Relaxed structures from a DFT study of Mg on Ga's site at the Sb core of the 90° Shockley partial in GaSb (F-43m)

They can include metastable forms and reference structures, such as a clean host or a free molecule. Learned potentials proposed many of the starting structures, and made any amorphous part.

The defect in the dipole's cell (Ga287MgSb288, charge -1), relaxed in r2SCAN:
576
Lattice="21.2393 -21.3152 0.0118 23.7565 21.3152 -0.032 0 0 17.3492" pbc="T T T"
Sb 22.112 -18.208 0.013
Ga 24.587 -17.308 0.011
Sb 16.957 -14.652 0.007
Sb 24.484 -14.651 0.007
Ga 19.468 -13.76 0.013
Ga 26.951 -13.716 0.001
Sb 11.88 -11.087 0.022
Sb 19.439 -11.094 0.008
Sb 26.922 -11.074 -0.002
Ga 21.949 -10.209 0.005
Sb 29.438 -7.556 -0.006
Sb 21.987 -7.548 0.006
Ga 24.496 -6.655 0.001
Ga 31.931 -6.685 0.016
Ga 9.304 -6.613 0.017
Ga 16.985 -6.645 -0.001
Sb 39.226 -4.135 -0.005
Sb 24.621 -3.994 -0.001
Sb 32.001 -4.034 0.017
Sb 9.214 -3.95 0.018
Ga 4.148 -3.097 0.018
Ga 19.66 -3.109 -0.002
Sb 20.013 -0.462 -0.002
Ga 1.229 0.449 0.037
Sb 38.304 3.029 -0.016
Sb 22.854 3.1 -0.006
Sb 15.514 3.233 -0.003
Ga 25.378 4.009 -0.007
Ga 40.804 3.995 -0.017
Ga 17.994 4.051 -0.002
Sb 18.065 6.683 0.003
Sb 25.499 6.667 -0.004
Sb 33.077 6.656 0.043
Ga 35.621 7.532 -0.005
Ga 20.55 7.558 -0.005
Ga 28.021 7.552 0
Sb 20.576 10.202 0.002
Sb 28.061 10.216 -0.002
Ga 15.609 11.045 0.023
Ga 23.061 11.106 -0.008
Ga 30.576 11.112 0.012
Sb 23.025 13.761 -0.009
Sb 30.553 13.78 -0.005
Ga 18.064 14.55 -0.006
Ga 25.515 14.658 -0.012
Sb 25.412 17.315 -0.018
Ga 20.41 18.176 -0.011
Sb 3.772 -0.443 0.1
Ga 8.6 0.433 0.076
Ga 33.057 3.979 0.058
Sb 15.585 13.679 0.064
Ga 34.504 -3.223 0.225
Ga 14.948 0.674 0.339
Sb 35.045 -0.672 0.827
Ga 12.659 0.664 1.337
Sb 13.23 -3.857 2.001
Sb 37.682 -0.689 1.952
Sb 11.874 3.154 2.021
Sb 30.626 -11.098 2.142
Ga 13.175 -6.544 2.093
Ga 15.86 -3.045 2.14
Sb 31.122 -0.491 2.116
Sb 23.735 -0.446 2.145
Ga 26.288 0.458 2.082
Ga 42.521 0.467 2.148
Sb 26.635 3.106 2.149
Ga 7.026 4.057 2.12
Ga 14.285 4.146 2.131
Ga 9.414 7.591 2.094
Sb 18.37 -18.199 2.174
Ga 20.861 -17.298 2.18
Sb 20.744 -14.644 2.176
Sb 28.186 -14.62 2.151
Ga 15.645 -13.803 2.178
Ga 23.237 -13.757 2.172
Sb 15.647 -11.111 2.17
Sb 23.2 -11.101 2.169
Ga 33.126 -10.285 2.158
Ga 10.622 -10.153 2.194
Ga 18.171 -10.212 2.179
Ga 25.69 -10.203 2.169
Sb 33.12 -7.661 2.164
Sb 25.719 -7.551 2.168
Sb 10.635 -7.456 2.18
Sb 18.212 -7.537 2.185
Ga 20.741 -6.66 2.176
Ga 28.214 -6.669 2.159
Sb 5.457 -3.96 2.195
Sb 20.87 -3.997 2.181
Sb 28.314 -4.014 2.158
Ga 38.024 -3.306 2.187
Ga 23.398 -3.096 2.163
Ga 30.809 -3.147 2.18
Ga 7.965 -3.015 2.23
Sb 16.413 -0.431 2.24
Ga 18.904 0.443 2.198
Ga 5.085 0.462 2.25
Sb 4.59 3.104 2.169
Sb 19.146 3.098 2.169
Ga 36.911 3.836 2.161
Ga 21.643 3.996 2.165
Ga 29.206 3.968 2.154
Sb 29.292 6.647 2.161
Sb 36.875 6.556 2.153
Sb 21.762 6.65 2.164
Sb 14.35 6.755 2.167
Ga 31.827 7.54 2.218
Ga 16.845 7.556 2.172
Ga 24.259 7.56 2.164
Sb 16.854 10.187 2.187
Sb 24.304 10.22 2.165
Sb 31.86 10.228 2.186
Ga 19.334 11.073 2.174
Ga 26.807 11.12 2.164
Sb 19.298 13.715 2.177
Sb 26.788 13.782 2.161
Ga 21.767 14.631 2.163
Ga 29.294 14.692 2.167
Sb 21.66 17.282 2.155
Ga 24.125 18.194 2.151
Sb 23.782 20.852 2.165
Ga 35.602 -6.835 2.286
Sb 34.262 3.007 2.276
Sb 35.579 -4.215 2.391
Sb 7.676 -0.352 2.414
Ga 33.568 0.421 2.675
Sb 12.67 -0.378 3.868
Ga 12.082 -2.972 4.225
Ga 29.874 0.448 4.228
Ga 38.669 0.436 4.216
Ga 10.669 4.109 4.219
Sb 10.653 6.737 4.247
Sb 22.118 -18.203 4.349
Ga 24.595 -17.304 4.35
Sb 16.962 -14.658 4.342
Sb 24.476 -14.655 4.342
Ga 19.473 -13.766 4.343
Ga 26.955 -13.766 4.335
Sb 19.444 -11.104 4.341
Sb 26.906 -11.121 4.334
Ga 29.388 -10.251 4.318
Ga 14.391 -10.16 4.328
Ga 21.952 -10.218 4.338
Sb 21.99 -7.559 4.337
Sb 29.385 -7.619 4.328
Sb 14.411 -7.465 4.301
Ga 31.886 -6.846 4.332
Ga 24.493 -6.659 4.333
Sb 31.885 -4.229 4.329
Sb 24.614 -4.003 4.328
Ga 19.623 -3.088 4.345
Ga 27.119 -3.107 4.322
Sb 27.384 -0.453 4.298
Sb 41.242 -0.47 4.257
Ga 1.252 0.46 4.332
Sb 15.433 3.098 4.274
Sb 22.866 3.1 4.329
Sb 38.309 3.082 4.317
Sb 8.202 3.231 4.323
Ga 17.92 3.979 4.331
Ga 25.391 4.005 4.319
Ga 40.829 3.995 4.307
Sb 18.034 6.631 4.338
Sb 25.512 6.67 4.325
Ga 20.524 7.522 4.333
Ga 35.625 7.505 4.332
Ga 13.126 7.599 4.334
Ga 28.035 7.565 4.323
Sb 13.119 10.22 4.339
Sb 20.563 10.172 4.336
Sb 28.086 10.24 4.326
Ga 23.045 11.089 4.334
Ga 30.605 11.164 4.341
Sb 23.014 13.745 4.332
Sb 30.618 13.849 4.33
Ga 25.502 14.644 4.327
Sb 25.39 17.299 4.321
Ga 20.419 18.192 4.322
Sb 11.88 -11.107 4.353
Ga 16.958 -6.609 4.351
Ga 9.389 -6.491 4.358
Sb 39.234 -4.095 4.379
Sb 17.048 -3.937 4.36
Sb 9.416 -3.781 4.359
Ga 4.116 -3.109 4.351
Sb 3.76 -0.451 4.353
Sb 19.989 -0.442 4.418
Ga 15.154 0.427 4.389
Ga 22.538 0.449 4.35
Sb 30.432 3.067 4.353
Sb 33.084 6.602 4.404
Ga 15.624 11.017 4.371
Sb 15.613 13.639 4.417
Ga 18.063 14.577 4.357
Ga 34.299 -3.293 4.544
Ga 33.057 3.903 4.456
Ga 8.791 0.665 4.687
Sb 33.784 -0.704 5.114
Ga 11.073 0.654 5.69
Sb 31.126 -0.672 6.266
Sb 37.67 -0.513 6.444
Ga 42.498 0.451 6.427
Sb 11.816 3.143 6.368
Ga 9.425 7.575 6.438
Sb 18.351 -18.21 6.515
Ga 20.848 -17.311 6.518
Sb 20.732 -14.654 6.517
Sb 28.185 -14.611 6.519
Ga 23.229 -13.77 6.514
Ga 15.697 -13.748 6.51
Sb 15.671 -11.075 6.493
Sb 23.187 -11.113 6.511
Sb 30.631 -11.104 6.484
Ga 33.118 -10.252 6.52
Ga 10.622 -10.166 6.522
Ga 18.193 -10.2 6.507
Ga 25.677 -10.222 6.501
Sb 25.697 -7.573 6.505
Sb 33.111 -7.627 6.53
Sb 10.634 -7.469 6.522
Sb 18.229 -7.537 6.501
Ga 20.754 -6.661 6.504
Ga 28.191 -6.713 6.499
Ga 13.17 -6.552 6.492
Sb 28.252 -4.071 6.501
Sb 5.431 -3.991 6.509
Sb 20.88 -4.003 6.498
Sb 13.218 -3.86 6.48
Ga 30.742 -3.277 6.481
Ga 37.967 -3.179 6.516
Ga 23.407 -3.104 6.498
Ga 7.926 -3.042 6.506
Sb 23.747 -0.456 6.508
Ga 26.25 0.478 6.484
Sb 4.589 3.118 6.51
Sb 19.122 3.086 6.504
Sb 26.613 3.121 6.498
Ga 14.302 4.002 6.46
Ga 21.633 3.979 6.494
Ga 29.164 4.008 6.491
Ga 37.038 3.98 6.527
Ga 7.037 4.07 6.519
Sb 21.756 6.638 6.499
Sb 14.328 6.65 6.482
Sb 29.276 6.673 6.501
Sb 36.944 6.651 6.502
Ga 16.817 7.514 6.51
Ga 24.256 7.543 6.494
Ga 31.814 7.552 6.539
Sb 16.846 10.152 6.537
Sb 24.3 10.203 6.497
Sb 31.855 10.235 6.513
Ga 19.329 11.045 6.506
Ga 26.803 11.1 6.494
Sb 19.307 13.689 6.508
Sb 26.777 13.762 6.491
Ga 21.767 14.637 6.499
Ga 29.277 14.668 6.49
Sb 21.665 17.295 6.494
Ga 24.133 18.206 6.491
Sb 23.807 20.869 6.469
Ga 35.601 -6.811 6.584
Ga 15.813 -3.007 6.553
Sb 7.339 -0.428 6.611
Ga 18.675 0.446 6.579
Ga 4.86 0.457 6.558
Sb 34.515 3.062 6.634
Sb 35.571 -4.181 6.653
Sb 16.072 -0.348 6.737
Ga 35.244 0.488 6.963
Sb 11.073 -0.408 8.199
Ga 30.108 0.454 8.534
Sb 14.445 -7.516 8.639
Ga 11.714 -3 8.55
Sb 27.531 -0.456 8.588
Sb 41.387 -0.472 8.63
Ga 38.896 0.422 8.572
Sb 30.464 3.096 8.631
Ga 10.683 4.089 8.556
Sb 10.645 6.715 8.606
Ga 13.13 7.554 8.646
Sb 22.112 -18.207 8.689
Ga 24.588 -17.308 8.687
Sb 24.483 -14.651 8.682
Sb 16.965 -14.644 8.686
Ga 19.474 -13.754 8.688
Ga 26.95 -13.718 8.676
Sb 11.879 -11.098 8.695
Sb 19.44 -11.091 8.684
Sb 26.919 -11.077 8.673
Ga 14.403 -10.195 8.668
Ga 21.949 -10.209 8.68
Ga 29.412 -10.208 8.653
Sb 29.43 -7.563 8.669
Sb 21.983 -7.549 8.68
Ga 24.491 -6.658 8.676
Ga 31.923 -6.7 8.692
Ga 9.304 -6.613 8.689
Ga 16.984 -6.648 8.674
Sb 31.971 -4.05 8.692
Sb 39.211 -4.109 8.662
Sb 17.106 -3.987 8.668
Sb 24.609 -3.998 8.674
Sb 9.215 -3.949 8.692
Ga 4.152 -3.095 8.692
Ga 19.658 -3.111 8.673
Ga 27.119 -3.099 8.667
Sb 20.01 -0.464 8.673
Ga 1.238 0.452 8.709
Ga 22.523 0.451 8.655
Sb 8.264 3.111 8.657
Sb 22.851 3.098 8.668
Sb 38.339 3.053 8.688
Sb 15.514 3.232 8.672
Ga 33.072 3.912 8.745
Ga 17.994 4.049 8.674
Ga 25.373 4.009 8.666
Ga 40.835 4.009 8.669
Sb 33.088 6.61 8.694
Sb 18.065 6.68 8.681
Sb 25.496 6.667 8.669
Ga 35.624 7.518 8.672
Ga 20.551 7.553 8.67
Ga 28.016 7.554 8.671
Sb 13.125 10.18 8.656
Sb 20.579 10.197 8.676
Sb 28.06 10.218 8.669
Ga 15.611 11.039 8.701
Ga 23.062 11.103 8.667
Ga 30.573 11.118 8.678
Sb 15.587 13.673 8.745
Sb 23.029 13.758 8.666
Sb 30.552 13.784 8.665
Ga 18.058 14.566 8.663
Ga 25.518 14.657 8.663
Sb 25.417 17.314 8.656
Ga 20.406 18.177 8.662
Sb 3.779 -0.441 8.774
Ga 8.602 0.433 8.751
Ga 34.476 -3.266 8.868
Ga 14.949 0.673 9.015
Sb 34.994 -0.685 9.374
Ga 12.659 0.664 10.012
Sb 37.628 -0.658 10.624
Sb 13.231 -3.856 10.675
Sb 11.875 3.154 10.695
Sb 28.186 -14.62 10.827
Ga 23.238 -13.757 10.848
Sb 15.647 -11.111 10.846
Sb 23.198 -11.102 10.844
Sb 30.626 -11.098 10.818
Ga 33.126 -10.287 10.833
Ga 25.688 -10.204 10.845
Sb 33.117 -7.663 10.841
Sb 25.716 -7.553 10.842
Ga 28.21 -6.673 10.835
Ga 13.176 -6.544 10.767
Sb 28.306 -4.017 10.834
Ga 23.396 -3.097 10.842
Ga 15.861 -3.045 10.815
Sb 31.082 -0.494 10.77
Sb 23.726 -0.447 10.824
Ga 26.275 0.46 10.767
Ga 42.526 0.468 10.809
Sb 4.59 3.104 10.845
Sb 19.147 3.097 10.845
Sb 26.63 3.108 10.82
Ga 21.643 3.994 10.841
Ga 29.198 3.974 10.828
Ga 7.026 4.057 10.795
Ga 14.286 4.146 10.806
Sb 21.763 6.649 10.84
Sb 36.875 6.555 10.835
Sb 29.289 6.652 10.828
Sb 14.35 6.755 10.842
Ga 9.414 7.591 10.769
Ga 16.845 7.558 10.849
Ga 24.26 7.559 10.839
Sb 24.305 10.219 10.84
Sb 31.859 10.23 10.84
Ga 19.334 11.073 10.842
Ga 26.808 11.119 10.838
Sb 19.299 13.714 10.84
Sb 26.789 13.782 10.835
Ga 21.768 14.63 10.834
Ga 29.295 14.692 10.84
Sb 21.662 17.281 10.824
Ga 24.127 18.193 10.82
Sb 23.785 20.852 10.829
Sb 18.375 -18.198 10.86
Ga 20.865 -17.297 10.86
Sb 20.745 -14.644 10.853
Ga 15.645 -13.803 10.857
Ga 10.621 -10.153 10.864
Ga 18.171 -10.212 10.855
Sb 10.636 -7.456 10.852
Sb 18.211 -7.538 10.861
Ga 20.74 -6.661 10.852
Sb 5.458 -3.96 10.87
Sb 20.868 -3.998 10.857
Ga 38.006 -3.276 10.85
Ga 30.801 -3.152 10.865
Ga 7.966 -3.015 10.905
Sb 16.414 -0.431 10.917
Ga 18.906 0.442 10.876
Ga 5.087 0.462 10.925
Ga 36.914 3.835 10.856
Ga 31.826 7.544 10.859
Sb 16.854 10.189 10.867
Ga 35.595 -6.821 10.954
Sb 34.26 3.002 10.969
Sb 35.564 -4.195 11.055
Sb 7.678 -0.352 11.089
Ga 33.526 0.417 11.271
Sb 12.669 -0.377 12.544
Ga 12.082 -2.971 12.899
Sb 41.253 -0.474 12.908
Ga 38.681 0.413 12.935
Ga 29.885 0.455 12.909
Sb 15.434 3.099 12.949
Ga 10.67 4.109 12.894
Sb 10.653 6.737 12.923
Sb 22.12 -18.205 13.026
Ga 24.595 -17.305 13.026
Sb 16.958 -14.662 13.02
Sb 24.475 -14.656 13.018
Ga 19.469 -13.769 13.019
Ga 26.953 -13.767 13.011
Sb 11.88 -11.097 13.026
Sb 19.443 -11.105 13.016
Sb 26.905 -11.122 13.009
Ga 29.386 -10.252 12.993
Ga 14.392 -10.154 13.003
Ga 21.952 -10.218 13.013
Sb 21.991 -7.559 13.013
Sb 29.382 -7.622 13.003
Sb 14.412 -7.46 12.976
Ga 31.881 -6.848 13.008
Ga 24.495 -6.657 13.01
Ga 16.959 -6.607 13.027
Ga 9.389 -6.491 13.031
Sb 31.892 -4.237 13.004
Sb 39.237 -4.107 13.026
Sb 24.618 -4.001 13.005
Sb 17.049 -3.935 13.036
Sb 9.415 -3.782 13.033
Ga 4.115 -3.111 13.026
Ga 19.624 -3.087 13.022
Ga 27.125 -3.103 13.002
Sb 3.759 -0.453 13.026
Sb 27.393 -0.448 12.973
Ga 1.249 0.458 13.003
Ga 22.542 0.45 13.034
Sb 22.868 3.101 13.005
Sb 30.428 3.081 13.019
Sb 38.289 3.065 13.018
Sb 8.202 3.231 12.998
Ga 17.921 3.98 13.007
Ga 25.393 4.005 12.995
Ga 40.809 3.988 12.989
Sb 18.035 6.633 13.014
Sb 25.515 6.67 13
Sb 33.068 6.653 13.049
Ga 20.524 7.524 13.007
Ga 35.622 7.518 13.008
Ga 13.126 7.601 13.009
Ga 28.038 7.567 12.997
Sb 13.118 10.222 13.015
Sb 20.562 10.175 13.008
Sb 28.087 10.241 13
Ga 15.618 11.035 13.044
Ga 23.046 11.089 13.008
Ga 30.608 11.159 13.008
Sb 23.014 13.745 13.005
Sb 30.619 13.846 13.001
Ga 18.063 14.571 13.015
Ga 25.502 14.643 13
Sb 25.389 17.298 12.994
Ga 20.418 18.19 12.987
Sb 19.992 -0.442 13.097
Ga 15.154 0.428 13.064
Ga 33.029 3.98 13.112
Sb 15.602 13.661 13.093
Ga 34.291 -3.26 13.202
Ga 8.79 0.664 13.363
Sb 33.86 -0.678 13.683
Ga 11.072 0.654 14.365
Sb 31.203 -0.664 14.902
Sb 11.816 3.142 15.043
Sb 37.692 -0.605 15.115
Ga 42.494 0.444 15.096
Ga 14.302 4.004 15.134
Ga 9.425 7.577 15.113
Sb 23.805 20.867 15.14
Sb 18.345 -18.216 15.189
Ga 20.842 -17.314 15.193
Sb 20.731 -14.656 15.192
Sb 28.185 -14.611 15.194
Ga 23.227 -13.77 15.189
Ga 15.692 -13.74 15.184
Sb 15.673 -11.068 15.168
Sb 23.188 -11.113 15.186
Sb 30.632 -11.101 15.159
Ga 10.622 -10.161 15.197
Ga 18.194 -10.196 15.182
Ga 25.678 -10.218 15.176
Ga 33.119 -10.246 15.195
Sb 25.703 -7.569 15.18
Sb 33.115 -7.621 15.204
Sb 10.634 -7.464 15.196
Sb 18.233 -7.534 15.176
Ga 20.757 -6.658 15.179
Ga 28.197 -6.703 15.175
Ga 13.17 -6.549 15.167
Sb 28.274 -4.06 15.176
Sb 5.43 -3.996 15.184
Sb 20.885 -4.001 15.174
Sb 13.219 -3.858 15.156
Ga 30.767 -3.257 15.153
Ga 38.015 -3.216 15.184
Ga 23.412 -3.101 15.175
Ga 7.925 -3.044 15.181
Ga 15.813 -3.005 15.228
Sb 23.762 -0.454 15.188
Ga 4.855 0.456 15.233
Ga 26.272 0.476 15.168
Sb 4.591 3.117 15.185
Sb 19.124 3.088 15.179
Sb 26.616 3.121 15.174
Ga 21.635 3.982 15.17
Ga 29.166 4.01 15.166
Ga 36.95 3.993 15.195
Ga 7.037 4.07 15.194
Sb 21.757 6.642 15.174
Sb 14.328 6.652 15.156
Sb 29.278 6.676 15.176
Sb 36.942 6.666 15.176
Ga 16.815 7.521 15.183
Ga 24.26 7.544 15.169
Ga 31.812 7.565 15.213
Sb 16.843 10.161 15.207
Sb 24.301 10.204 15.173
Sb 31.854 10.244 15.188
Ga 19.328 11.048 15.177
Ga 26.805 11.1 15.171
Sb 19.304 13.69 15.176
Sb 26.776 13.761 15.167
Ga 21.764 14.637 15.172
Ga 29.279 14.662 15.165
Sb 21.661 17.294 15.165
Ga 24.129 18.205 15.163
Ga 35.594 -6.769 15.262
Sb 35.577 -4.141 15.327
Sb 7.335 -0.429 15.286
Ga 18.676 0.448 15.255
Sb 34.395 3.17 15.265
Sb 16.072 -0.346 15.412
Mg 35.253 0.587 15.696
Sb 11.071 -0.408 16.874
Ga 11.713 -3 17.225
Ga 30.179 0.449 17.189
Ga 38.907 0.39 17.209
Ga 10.683 4.089 17.231
Ga 14.404 -10.189 17.342
Ga 29.414 -10.202 17.327
Sb 14.446 -7.512 17.313
Sb 17.108 -3.984 17.342
Ga 27.134 -3.091 17.338
Sb 27.577 -0.451 17.265
Sb 41.403 -0.474 17.313
Ga 22.527 0.453 17.329
Sb 8.265 3.11 17.332
Sb 30.472 3.103 17.306
Sb 10.645 6.715 17.28
Ga 13.13 7.555 17.321
Sb 13.124 10.181 17.331
